DFT results

AlZn7Eu2 (P-4m2), [110] axis strained uniaxially by +1%
functional: PBEsol
remark: doubtful
density of states N(E) averaged over approximately EF ± 0.2 eV: 1.183 states/eV per atom

NiPtRu2Si4 (Amm2)
functional: PBEsol
density of states N(E) averaged over approximately EF ± 0.2 eV: 0.473 states/eV per atom

Ni3RuSi2 (P-6m2)
functional: TM
density of states N(E) averaged over approximately EF ± 0.2 eV: 0.606 states/eV per atom

Pd2Sn (P63/mmc)
functional: AM05
density of states N(E) averaged over approximately EF ± 0.2 eV: 0.413 states/eV per atom

Sn2NbTiAs2 (P4mm)
functional: PBEsol
density of states N(E) averaged over approximately EF ± 0.2 eV: 0.331 states/eV per atom

ZnMg7 (P-6m2), [1-100] axis strained uniaxially by +1%
functional: BEEF-vdW
remark: doubtful
density of states N(E) averaged over approximately EF ± 0.2 eV: 0.338 states/eV per atom

Rh3ReCa2 (R-3m)
functional: OFR2
density of states N(E) averaged over approximately EF ± 0.2 eV: 0.523 states/eV per atom

V2TiC2 (Immm)
functional: WC
density of states N(E) averaged over approximately EF ± 0.2 eV: 0.403 states/eV per atom

Cu5Ag3 (P2/m), under biaxial strain of +3% in the (001) plane, other dimensions fixed
functional: HSE06
remark: doubtful: the k-mesh, or the interpolation on it, may be too coarse
density of states N(E) averaged over approximately EF ± 0.2 eV: 0.224 states/eV per atom

VZr2S4Te2 (Cm)
functional: LDA
density of states N(E) averaged over approximately EF ± 0.2 eV: 0.563 states/eV per atom
spin polarisation of the electronic states near the Fermi level: 63.24 %
maximum site-projected spin moment: 1.013 Bohr magnetons

W (Pm-3n)
functional: LDA
density of states N(E) averaged over approximately EF ± 0.2 eV: 0.385 states/eV per atom

Ni3VSe4 (P-42m), -1% (001) biaxial strain
functional: WC
density of states N(E) averaged over approximately EF ± 0.2 eV: 1.021 states/eV per atom